Simulation summary

- orthorhombic lanthanum iron germanide La2FeGe4 (Amm2, #38): MACE-MPA-0 (machine-learned potential) bulk modulus B 68 GPa